Calculated properties

CuCoSe4 (copper cobalt selenide) in P2/m; r2SCAN meta-GGA; formation energy -0.23 eV per atom
PdSnTe (palladium tin telluride) in Pca2_1; r2SCAN meta-GGA; mean interband ε2 from 800 to 2500 nm 27
Tl2CeCu2S4 (thallium cerium copper sulfide) in C2/m; r²SCAN shifted to the HSE06 gap; calculated onset above band gap 0.25 eV; onset of direct absorption at 10 per μm 2.04 eV; direct absorption at 589 nm 9.5 per μm; efficiency of an ideal solar cell 0.5 μm thick by direct absorption 23.5 %
Ti2NiPtAl2 intermetallic in P-6m2; r2SCAN meta-GGA; nearest neighbours (Ni–Al) 2.49 Å; nearest neighbours (Pt–Al) 2.49 Å; nearest neighbours (Ti–Ti) 2.60 Å
F11 O1 V3 in P2_1; r²SCAN+U+rVV10; hole mass (along a) 3.1 m_e; hole mass (along b) 24 m_e
Al1 P1 S3 Se1 in P1; r2SCAN meta-GGA; distance to the next valence band 0.51 eV
Br8 Cr1 Cs1 Ge2 in P-3; HSE06 hybrid DFT; sizes of the largest moments within atomic spheres (Cr) 2.91 μB
β-oxovanadium(V) phosphate; HSE06 hybrid DFT; calculated band gap 3.29 eV
Rh3IrSn4 intermetallic in Pm; r2SCAN meta-GGA; electrons per atom (filled shells, Sn 5p) 2.4; band centre from the Fermi level (filled shells, Sn 5p) -3.39 eV
MnFe2Rh3 intermetallic in P4/mmm; r2SCAN meta-GGA; resistivity times mean free path along worst axis 22.3 ×10⁻¹⁶ Ω m²; spin polarisation of current 85 %
LaAuOTe in Cmme; r2SCAN meta-GGA; quadrupole coupling size (O) 0.212 MHz; highest NQR line (O) 0.058 MHz; field gradient Vzz (Te) -35.1 ×10²¹ V/m²; field gradient's asymmetry (Te) 0.89
Li3CaCoN3 (lithium calcium cobalt nitride) in R-3; r2SCAN meta-GGA; states at the Fermi level 0.33 per eV per atom